Calculated properties

Compound  Space group  Functional  Remark  Photon energy at which the absorption coefficient reaches 1 μm⁻¹ [eV]
hexagonal CsZnSb  #194  r²SCAN+rVV10 with independent particles and r²SCAN+rVV10's gap, where absorption reaches 1 per μm  by direct transitions alone, 0.17 eV above the indirect gap  0.93